First-principles data

Q: What does harmonic transition-state theory on RPBE//rev-vdW-DF2 give for the reaction Ti(N(CH3)2)4* → Ti(N(CH3)2)3* + N(CH3)2* on Si-terminated C54-TiSi2(111) precovered with 8.8 Si per nm² (1.82 nm² cell) (remark: the barrier may be far too high, as the path may not begin at the reactant's lowest pose; the search may have missed a lower arrangement of the layer; DFT didn't follow the whole path; the reactant is unbound in this method, so this means little)?
A: The log10 of the forward rate constant in s⁻¹ (200 °C) is 6.4, the log10 of the forward rate constant in s⁻¹ (300 °C) is 7.7 and the log10 of the forward rate constant in s⁻¹ (400 °C) is 8.6.

Q: What does harmonic transition-state theory on optB88-vdW//rev-vdW-DF2 give for the reaction Ru(cymene)(chd)* → Ru(cymene)* + chd* on Ru(10-15) (chd: 1,3-cyclohexadiene, cymene: p-cymene) (remark: the same calculation in rev-vdW-DF2 missed its lab check on barriers)?
A: The log10 of the forward rate constant in s⁻¹ (200 °C) is 9.1, the log10 of the forward rate constant in s⁻¹ (300 °C) is 9.9, the log10 of the forward rate constant in s⁻¹ (400 °C) is 10.5, the log10 of the backward rate constant in s⁻¹ (300 °C, per site at unit coverages) is 3.0 and the log10 of the reaction probability per collision from the gas (300 °C) is 0.0.

Task: estimate the harmonic transition-state theory on rev-vdW-DF2 result for the decomposition of adsorbed MoO(NH) to adsorbed MoO and NH over the Mo/N-terminated (001) surface of β-Mo₂N (remark: this method missed its lab check on barriers).
Answer: log10 of the forward rate constant in s⁻¹ (200 °C) -5.6, log10 of the forward rate constant in s⁻¹ (300 °C) -2.3, log10 of the forward rate constant in s⁻¹ (400 °C) -0.1 and log10 of the backward rate constant in s⁻¹ (300 °C, per site at unit coverages) 5.3

Q: What does harmonic transition-state theory on rev-vdW-DF2 give for the reaction Ti(NH2)CpCl* → TiCp(NH)Cl* + H* on N/Ti-terminated TiN(100) (remark: this method missed its lab check on barriers)?
A: The log10 of the forward rate constant in s⁻¹ (200 °C) is 3.2, the log10 of the forward rate constant in s⁻¹ (300 °C) is 4.8, the log10 of the forward rate constant in s⁻¹ (400 °C) is 6.0 and the log10 of the backward rate constant in s⁻¹ (300 °C, per site at unit coverages) is 8.0.